Computed values

DFT (r2SCAN) predicts that a (001)-oriented film of Ba2SnO4 (thickness ~13 Å, Pb replacing the outermost Ba atoms) has an ionization energy of 5.26 eV. DFT-PBEsol predicts that ordered Sc0.5Al0.5N(101) (space group I4_1/amd) (7.7 Å thick film) has an ionization energy of 3.41 eV. DFT (r2SCAN) predicts that a two-dimensional (2D) nanosheet of ordered Sn0.5Ge0.5SSe (remark: doubtful) has an ionization energy of 6.47 eV. DFT (r2SCAN) predicts that YScInN3(110) (space group I4mm) (9.4 Å thick film) has an ionization energy of 3.77 eV. As measured, MgO (Fm-3m) has an ionisation energy of 6.7 eV (MIES). DFT-PBE predicts that MgO(110) (space group Fm-3m) (4.5 Å thick film) has an ionization energy of 4.46 eV. r2SCAN+rVV10 predicts that a two-dimensional (2D) nanosheet of ordered Sn0.75Ge0.25Se2 (space group P-3m1) (2 monolayers) has an ionization energy of 6.17 eV. DFT-PBEsol gives NaBS2(110) (space group P2_1/c) (8.5 Å thick film) an ionization energy of 5.10 eV. HSE06@PBE gives a (10-11)-oriented film of NaNbO3 (thickness ~9 Å, Se replacing the outermost O atoms) an ionization energy of 6.87 eV. DFT-PBEsol predicts that the (001) facet of paratellurite (TeO2) (7.4 Å thick film) has an ionization energy of 6.23 eV. DFT-PBE gives a Sn_V center (site 2 of 2) in a sheet of V2MoO8 (1/6 substitution) (remark: doubtful) an ionization energy of 8.43 eV. As measured, Bi2Te3 (R-3m) has an ionisation energy of 5.3 eV (photoemission threshold). PBE+D3(BJ) gives a two-dimensional (2D) nanosheet of Bi2Te3 (space group R-3m) (layer count 1) an ionization energy of 5.38 eV. DFT (r2SCAN) predicts that SrCaPBr(110) (space group P4/mmm) (9.2 Å thick film) has an ionization energy of 3.40 eV.